When AgSb (Amm2, no. 38) is calculated with LDA (remark: doubtful: it includes the strain energy of another functional's geometry), the formation enthalpy is 0.22 eV per atom.
When Al4SeS3 (Cm, no. 8) is calculated with r2SCAN+D3(BJ), the formation enthalpy is -0.99 eV per atom.
We ran r²SCAN on ScTaAg8 (P4/m, no. 83) and found that its formation enthalpy is 0.08 eV per atom.
We ran GGA-PBEsol on K2PbBi2 (Ibam, no. 72) and found that its formation enthalpy is -0.16 eV per atom.
When Hf4Ir4BiSb3 (P-43m) is calculated with MACE-MPA-0 (machine-learned potential), the formation enthalpy is -0.83 eV per atom.
We ran optB88-vdW on BaAgGa3 (I4mm, no. 107) and found that its formation enthalpy is -0.42 eV per atom.
When ZnCd5Se6 (C2, no. 5) is calculated with optPBE-vdW, the formation enthalpy is -0.53 eV per atom.
When Mg2Ag4Si2Se5S3 (P1, no. 1) is calculated with r²SCAN, the formation enthalpy is -0.68 eV per atom.
When In4Sb3Se (I-42m) is calculated with LDA, the formation enthalpy is -0.13 eV per atom.
When Hf2N (P-3m1, no. 164) is calculated with r2SCAN+SOC, the formation enthalpy is -1.36 eV per atom.
We ran BEEF-vdW on β-Ag2CdI4 (I-42m, no. 121) and found that its formation enthalpy is -0.61 eV per atom.
We ran optPBE-vdW on ScCuSn (P6_3mc, no. 186) and found that its formation enthalpy is -0.54 eV per atom.